{"compound": "Ir₂CrMnO₅F₃", "space_group": "Pmn2₁, No. 31", "method": "r2SCAN", "density [g cm⁻³]": 7.83, "energy relative to competing phases [meV atom⁻¹]": 39, "cohesive energy per atom [eV/atom]": 5.00, "electronic DOS g(EF) [per eV per atom]": 0.20}
{"compound": "MnCu4P2", "space_group": "P42/mnm", "method": "r²SCAN+rVV10", "site magnetic moment (max.) [μ_B]": 4.11, "μ0M [T]": 0.00, "magnitude of the spin polarization at the Fermi level [%]": 0.0, "E(lowest non-FM order) − E(FM) [meV per magnetic atom]": -19}